First-principles data

Q: What does r2SCAN give for AgNb2Se4 (Cmcm)?
A: The modulus of elasticity in shear is 20 GPa and the Young's modulus is 54 GPa.

Q: What does r2SCAN give for x-Ca2SiO4 (P21/c)?
A: The modulus of elasticity in shear is 27 GPa and the Young's modulus is 73 GPa.
Experiment gives Ca2SiO4 (phase not stated) a Young's modulus of 140 GPa.

Task: estimate the r2SCAN result for Y11Ta4TcO28 (P1).
Answer: modulus of elasticity in shear 88 GPa and Young's modulus 223 GPa

Q: What does r2SCAN+rVV10 give for PbTb2I2 (P-3m1)?
A: The modulus of elasticity in shear is 14 GPa and the Young's modulus is 36 GPa.